One impact of a neutral 50 eV Ar atom on CH3/Si(111) at full coverage, one CH3 per surface Si atom (incident along the surface normal, aim point 0.1 Å from the topmost Si, trajectory 0.96 Å from one H (2.3 Å above the top) and 0.99 Å from another H (2.3 Å above the top), T = 0 K) was studied in PBEsol on r2SCAN geometries (remark: not checked against measurements; a longer run might end differently; one trajectory, not a mean), where its lasting energy change of the relaxed slab holding the Ar and whatever left it, at rest, relative to the untouched slab and the free projectile equals 10.77 eV. Intact adsorbed SiMe3Cl on hydroxylated (-111) facet of m-HfO2 bearing 2.3 terminal and 2.3 bridging OH groups plus 2.3 adsorbed H2O per nm² (coverage 0.76 × 10¹⁴ cm⁻²) was studied in r2SCAN on r2SCAN+rVV10 geometries, where its adsorbate-induced VL shift vs. the surface before adsorption equals -0.60 eV. Within r2SCAN, grain-boundary diffusion of Ta in the fcc Rh Σ5 (001) twist boundary (remark: this method missed its lab check; may depend on the cell's width) is found to have an activation energy difference relative to bulk diffusion, along the easiest direction of -1.74 eV and a Qgb,min − Q_bulk + E_seg of -1.93 eV. Within r2SCAN+rVV10, a Cl atom (bonded to Mo; accepting an H bond from O; Cl-Mo 2.36 Å) of intact adsorbed MoO2Cl2 on amorphous Ta2O5 with 4.7 OH per nm² (coverage 0.79 per nm²) (remark: one small patch, and a learned potential made the glass; the surface is metastable, as it has a lower form) is found to have a H···A contact length of the accepted hydrogen bond (D = O) of 2.24 Å and a height above the topmost non-hydrogen atom of the adsorbate-free surface of 0.1 Å. the Ir(001)/P4mm-PbTiO3(001)/Ir(001) junction in short circuit (16 cation planes thick, ending in TiO2 below and PbO above, fcc Ir strained to fit the film, abrupt single-domain model, at the top electrode) was studied in LDA on r2SCAN+rVV10 geometries (remark: the same calculation in r2SCAN+rVV10 missed its lab check; carriers spilled into the film in r2SCAN+rVV10, so barriers and fields reflect a pinned band edge, not the interface; includes any change in the interface's bonding), where its change in electron Schottky barrier height on polarization reversal (P away from minus toward the electrode) equals -0.18 eV. A Si atom (in C3H9Si; bonded to 3 C, and to O of the surface) of reacted SiHMe3 (split into C3H9Si (on O) and OH (with O from the slab, with no bond to the surface)) on bare Cu2O(111) (coverage 0.81 per nm²) was studied in r2SCAN+rVV10 (remark: another termination may be more stable; the surface is metastable, as it has a lower form; includes a rearrangement of the slab; other products may be lower), where its shortest Si-C bond distance equals 1.85 Å, its maximum Si–C bond length equals 1.86 Å, its Si–O bond length to the surface equals 1.70 Å and its height above the topmost non-hydrogen atom of the adsorbate-free surface equals 2.5 Å. the aqueous oxidation of the Si-H bond of Si(OSiH3)(SiH3)2-H (a cluster model of silicon's native oxide) by peracetic acid with HF (multi-step oxidation pathway, 3 extra explicit waters, 1 mol L⁻¹ pre-associated etchant) was studied in ωB97M-V/SMD//B3LYP-D4 (remark: this method missed its lab check), where its electronic energy change on forming the reactant complex from the isolated reactants equals -31.5 kJ mol⁻¹, its electronic energy ΔE of transition state 1 (3 hydrogen transfers and Si–O bond formation) referenced to the free reactants equals 17.2 kJ mol⁻¹, its adduct-intermediate electronic energy measured from the reactants at infinite separation equals 8.9 kJ mol⁻¹, its electronic energy of the second transition state relative to the separated reactants (H-O forms, Si-H breaks, O-O breaks and 3 H transfers) equals 50.3 kJ/mol and its relative electronic energy of the product complex (separated reactants set to zero) equals -491.9 kJ mol⁻¹. gaseous Ge(CH2Ph)Cl3 (name: (benzyl)trichlorogermane) was studied in binary-encounter-Bethe (BEB) theory on G0W0 levels//ωB97X-D3(BJ) (remark: not checked against measurements), where its total electron-impact ionization cross section at 10 eV equals 0.231 Å², its total electron-impact ionization cross section at 12 eV equals 1.01 Å², its total electron-impact ionization cross section at 15 eV equals 4.42 Å², its total electron-impact ionization cross section at 20 eV equals 11.3 Å², its total electron-impact ionization cross section at 30 eV equals 20.9 Å² and its total electron-impact ionization cross section at 50 eV equals 28.4 Å². Within PBEsol on HSE06 geometries, Cl on O's site next to Hf on Zr's site in monoclinic ZrO2 (P21/c) (charge 0, spin 1/2, on the O site with 3 Zr at a mean 2.09 Å, about C1 symmetry, nucleus: Hf with 6 O at 2.03 to 2.34 Å and 1 Cl at 2.42 Å, part of the defect, 4.63 Å from the atom with the most spin) (remark: hardly checked against measurements for such a metal; the isotropic part lacks core polarization) is found to have a Hf-177 isotropic HFCC of 1.23 MHz and a ¹⁷⁷Hf dipolar HFC A_dip (A∥ = A_iso + 2A_dip) of 0.14 MHz. Within LAK ΔSCF on r2SCAN geometries, an O atom (neighbours Ga at 1.92 Å (which has 5 O), In at 2.11 Å (5 O), In at 2.23 Å (6 O), In at 2.40 Å (4 O); 2.73 Å from the defect) at an O vacancy (charge 0; the missing O was bonded to 2 In and 1 Ga; nearest metals Ga at 1.6 Å, In at 2.0 Å, In at 2.3 Å, In at 3.6 Å and In at 3.7 Å) in amorphous In-Ga mixed oxide with a molar In-to-Ga ratio of 1:1 (remark: not checked against measurements; a learned potential made the glass) is found to have an oxygen 1s core-level binding energy minus its mean value in the film without defects of 0.41 eV. the gas-phase abstraction IrH(CO)4 + NH2 → Ir(CO)4 + NH3 was studied in transition-state theory with Eckart tunneling on ωB97M-V//ωB97X-D3(BJ) (remark: not checked against measurements; overstated, as the saddle lies below the reactants; strong spin-orbit coupling is left out), where its log₁₀ of the rate coefficient in cm³ molecule⁻¹ s⁻¹ at 100 °C in the high-pressure limit equals -13.3, its log₁₀ of the rate coefficient in cm³ molecule⁻¹ s⁻¹ at 200 °C in the high-pressure limit equals -13.1, its log₁₀ of the rate coefficient in cm³ molecule⁻¹ s⁻¹ at 300 °C in the high-pressure limit equals -13.0 and its log₁₀ of the rate coefficient in cm³ molecule⁻¹ s⁻¹ at 400 °C in the high-pressure limit equals -13.0. Within PBEsol on HSE06 geometries, a defect pair of a Ga substitutional on In and a Mo substitutional on In in bixbyite indium oxide (charge +2, spin 1/2, on the In site with 6 O at a mean 2.19 Å and the In site with 6 O at a mean 2.19 Å, about C1 symmetry, nucleus: O with 1 Mo at 1.94 Å and 3 In at 2.25 to 2.36 Å, 1.94 Å from the atom with the most spin) is found to have a ¹⁷O isotropic hyperfine coupling constant of -6.89 MHz, an anisotropic part b of the ¹⁷O hyperfine interaction (A∥ = a_iso + 2b) of -6.72 MHz, a ¹⁷O quadrupole coupling constant of 1.69 MHz and a Voronoi spin population of the atom of 0.047 electrons. Within HSE06, missing O atom near the interface of amorphous HfO2 with amorphous Al2O3 (4.1 Å from interface 1 in a-Al2O3, coordinated by 3 Al) (remark: one site in one model; a nearby site is lower; a lower state of another sort isn't counted; a lower structure may be missing; this method missed its lab check) is found to have a thermodynamic transition level ε(+2/0) relative to the valence band maximum of amorphous HfO2 of 3.93 eV, a CTL (+2/0) depth below the a-HfO2 CBM of 1.62 eV, a thermodynamic transition level ε(+2/0) relative to the valence band maximum of amorphous Al2O3 of 3.92 eV and a CTL (+2/0) depth below the a-Al2O3 CBM of 1.51 eV. Within HSE06, Mg on Si's site next to O on C's site in 4H-SiC (P63mc) (4H polytype, charge -1, spin 1/2, on the hexagonal site of C and the quasi-cubic site of Si, about Cs symmetry, nucleus: C with 4 Si at 1.88 to 1.90 Å, 3.57 Å from the atom with the most spin) is found to have a ¹³C hyperfine A-tensor eigenvalue closest to zero of 14.3 MHz, a ¹³C hyperfine principal value A2 (intermediate in magnitude) of 14.4 MHz, an A(¹³C) principal value (largest in magnitude) of 15.2 MHz and a part of the ¹³C hyperfine constant a_iso due to core-electron spin polarization of 0.43 MHz. Within ωB97X-D3(BJ), the transition state of the gas-phase addition OsO4 + SiH2Cl2 → OsO3(SiH2ClO)Cl (singlet path) is found to have a magnitude of the imaginary vibrational frequency of 150 1/cm and a total Hirshfeld charge of the reactant 1 fragment of 0.13 e. substitutional S replacing the dangling-bond N of the Ga3 back-bonded site near a Si3N4–polar GaN interface (at a depth of 1.0 Å in GaN, measured from interface 2 between its N face (000-1) and Si3N4) was studied in TASK (remark: one site in one model; shallow levels aren't counted; the carrier is trapped on other atoms nearby), where its charge state with minimum formation energy at the GaN VBM equals 2 e and its stable charge state at the CBM of GaN equals 0.00 e. Ag in an interstitial position in rhombohedral lanthanum aluminate (No. 167) was studied in DD-RSH-CAM (remark: a lower state may be missing; this method missed its lab check on levels), where its full width at half maximum of the emission band at 300 K for electron capture at charge +2 equals 0.78 eV. the vapor-phase conversion of ReF6 and AlH3 into ReHF5 and AlH2F by exchange of ligands was studied in transition-state theory with Eckart tunneling on PBE0-D3(BJ)//ωB97X-D3(BJ) (remark: not checked against measurements; overstated, as the saddle lies below the reactants; strong spin-orbit coupling is left out), where its log₁₀ of the rate coefficient in cm³ molecule⁻¹ s⁻¹ at 100 °C in the high-pressure limit equals -13.1, its log₁₀ of the rate coefficient in cm³ molecule⁻¹ s⁻¹ at 200 °C in the high-pressure limit equals -13.1, its log₁₀ of the rate coefficient in cm³ molecule⁻¹ s⁻¹ at 300 °C in the high-pressure limit equals -13.1 and its log₁₀ of the rate coefficient in cm³ molecule⁻¹ s⁻¹ at 400 °C in the high-pressure limit equals -13.1. The band of the S-H stretch of hydrogen-bonded SH2 bonded to Zn (the lower in wavenumber of 2 such; one mode per cell) at the reacting site after the step S-H* + SiMe3(NMe2) → S-SiMe3* + HNMe2 on zinc-blende ZnS(110), with one H2S for each top Zn, a third of them split into SH and H (1.2 nm² cell) was studied in PBEsol (remark: not checked against measurements; the product may have lower forms), where its IR intensity per cell with the field normal to the surface equals 0.4 km/mol. Within DD-r2SCAN + one-dimensional multiphonon theory with HSE06 coupling, a Mo substitutional on Zn in zinc oxide (net spin moment: 1 μB for charge +3, 2 μB for charge +2) (remark: from an extrapolated curve; other routes probably dominate; such values missed their lab check badly, and real capture can be far faster) is found to have a σn (direct multiphonon, 300 K, q = +3) of 3.5e-17 cm². Within r2SCAN, gallium nitride (No. 216) ((111)[1-10] shear loading, all other σij = 0) is found to have a shear stress based on instantaneous area at a shear strain γ of 21% of 13.6 GPa, a shear stress based on instantaneous area at a shear strain γ of 24.5% of 15.0 GPa, a shear stress based on instantaneous area at a shear strain γ of 28% of 16.3 GPa, a shear stress based on instantaneous area at a shear strain γ of 31.5% of 17.3 GPa, a shear stress based on instantaneous area at a shear strain γ of 35% of 18.1 GPa and a shear stress based on instantaneous area at a shear strain γ of 36.5% of 18.2 GPa. the SiH2I–I bond-breaking step SiH2I2* → SiH2I* + I* on Si-terminated t-MoSi2(112) with 2.4 (CH3)3CN nm⁻² preadsorbed (periodic surface cell of 1.65 square nanometres) was studied in RPBE//rev-vdW-DF2 (remark: any barrier to entering the layer is left out), where its apparent activation energy relative to the gas-phase reactant equals 1.73 eV. An O atom (of a hydroxyl; neighbours Ga at 1.88 Å (which has 4 O), In at 2.14 Å (6 O); H at 0.973 Å; 0.97 Å from the defect) at interstitial H (charge +1; as a hydroxyl; nearest metals Ga at 2.4 Å, Ga at 2.6 Å, In at 2.7 Å, Ga at 2.9 Å and Ga at 3.6 Å) in amorphous In-Ga mixed oxide with a molar In-to-Ga ratio of 1:5 (broadening = 1 eV, energy calibrated to expt. ZnO peak) was studied in r2SCAN with a full core hole (remark: such values missed their lab check; a learned potential made the glass), where its E_onset (O K-edge, σ = 0.25 Mb) equals 534.27 eV, its normalized first moment of the O K-edge XAS spectrum over 528–548 eV equals 539.52 eV, its oxygen K-edge absorption peak energy (1st of 2 peaks) equals 536.4 eV and its E_peak (O K-edge XAS, 2nd of 2 peaks) equals 539.5 eV. Within B3LYP-D4/C-PCM, the intermediate in the aqueous cleavage of the Si-Ge bond of Si(GeH3)2(OH)-GeH3 (a cluster model of SiGe) by water (helped by H3PO4) (3 further explicit waters, etchant at 1 mol/L, direct path with no adduct; at this point: with the bond broken and a new group on the center) is found to have a Si(central)–Ge(leaving) bond length of 4.244 Å. Within r2SCAN, an ordered alloy with Se substituting for 1 of 8 As atoms in gallium arsenide (No. 216) (neutral Ga8As7Se supercell, space group F-43m, uniaxial tension along [111], all other stress components relaxed) is found to have a dilatation at 1% applied strain in tension of 0.5 %, a dilatation at 2.5% applied strain in tension of 1.3 %, a dilatation at 5% applied strain in tension of 2.7 %, a dilatation at 7.5% applied strain in tension of 4.3 %, a dilatation at 10% applied strain in tension of 6.1 % and a dilatation at 12.5% applied strain in tension of 8.0 %. Within r2SCAN on HSE06 geometries, a defect pair of a Ga substitutional on Hf and a Si substitutional on Hf in ordered Hf0.5Zr0.5O2 (No. 7) (polar orthorhombic phase, Hf and Zr in alternate (001) planes, charge 0, spin 1/2, about C1 symmetry, nucleus: Hf with 7 O at 2.10 to 2.27 Å, 3.61 Å from the atom with the most spin) (remark: a lower, rearranged state exists; the isotropic part lacks core polarization) is found to have a Hf-177 isotropic HFCC of -9.58 MHz and a ¹⁷⁷Hf dipolar HFC A_dip (A∥ = A_iso + 2A_dip) of 0.33 MHz. Within RPBE on r2SCAN+rVV10 geometries, a shorted capacitor of tetragonal (P4mm) PbZr0.5Ti0.5O3 (001) between Co-ended CoAl(001) electrodes (17 cation planes thick, ending in (Zr,Ti)O2, ordered alloy, CsCl-type CoAl strained to fit the film, abrupt single-domain model) (remark: the same calculation in HSE06 missed its lab check; sensitive to spin; a band edge is near the Fermi level in r2SCAN+rVV10, so carriers may spill into the film) is found to have an electron SBH at the interface on the tail side of the polarization vector of 1.20 eV, an n-type Schottky barrier with polarisation pointing towards the interface of 0.02 eV, a Φp (P pointing away from the interface) of 1.30 eV and a hole Schottky barrier height with polarization pointing toward the interface of 2.48 eV. Within r2SCAN, a Ga atom (bonded to 5 O; 3.92 Å from the defect) at an O vacancy (charge 0; the missing O was bonded to 2 In and 1 Ga; nearest metals In at 1.8 Å, Ga at 1.8 Å, In at 2.5 Å, Ga at 3.6 Å and Ga at 3.6 Å) in amorphous In-Ga mixed oxide with a molar In-to-Ga ratio of 1:2 (remark: such values missed their lab check; a learned potential made the glass) is found to have a gallium-71 quadrupolar coupling C_Q of 16.6 MHz and an electric-field-gradient (EFG) asymmetry η of 0.07. A Cl atom (bonded to Al of the surface; one of 2 alike) of reacted WOCl4 (split into Cl2OW (on Al and O) and 2 × Cl (on Al)) on bare α-Al2O3 (0001) substrate (coverage 0.73 × 10¹⁴ cm⁻²) was studied in r2SCAN+rVV10 (remark: other products may be lower), where its Cl–Al bond length to the surface equals 2.13 Å and its height above the topmost non-hydrogen atom of the adsorbate-free surface equals 2.6 Å. An H atom (neighbours Ga at 1.60 Å (which has 3 O), Zn at 1.96 Å (3 O); nearest O at 2.67 and 2.73 Å) at an O vacancy holding one H (charge -1; as H on metal; the missing O was bonded to 1 In, 1 Ga and 1 Zn; nearest metals Ga at 1.8 Å, Zn at 2.1 Å, In at 2.6 Å, Zn at 3.0 Å and Ga at 3.2 Å) in a-In–Ga–Zn–O with cation ratio In:Ga:Zn = 1:2:1 was studied in r2SCAN (remark: such values missed their lab check, which had only other elements; a learned potential made the glass; it may ionize in a larger cell; metals trap two of the electrons, and in HSE06 such forms are almost never as stable as charge +1), where its ²H NMR quadrupolar coupling parameter C_Q equals 0.076 MHz and its electric-field-gradient (EFG) asymmetry η equals 0.11. Within PBEsol ΔSCF on r2SCAN+rVV10 geometries, a surface Ta atom (bonded to 5 N, and to Ga of the adsorbate; 0.7 Å below the adsorbate-free surface's top heavy atom) beside reacted GaCl3 (split into Cl2Ga (on Ta) and Cl (on Ta)) on structurally distorted (100)-oriented cubic TaN with a bare surface (coverage 0.65 × 10¹⁴ cm⁻²) (remark: its lab check passed, but had no case like this; the thin slab distorts; the surface is metastable, as it has a lower form; the slab is probably too thin, so it may be 0.4 eV off; its calibration, in a metal, may not carry over; other products may be lower) is found to have a Ta 4f7/2 core-level binding energy relative to EF (calibrated against one experimental peak) of 23.52 eV. Within ωB97X-D3(BJ), the gas-phase proton-transfer reaction Ga(CH3)2(NH2) + NH3 → Ga(CH3)(NH2)2 + CH4 is found to have a length of the newly formed Ga–N bond in the first product of 1.82 Å, a Mayer bond order of the first product's new gallium–nitrogen bond of 1.15, a partial atomic charge (Hirshfeld) on Ga in product 1 of 0.53 e, a distance between the newly bonded H and C atoms in the second product of 1.10 Å and a Mayer bond order (MBO) of the newly formed H–C bond in the second product of 1.00.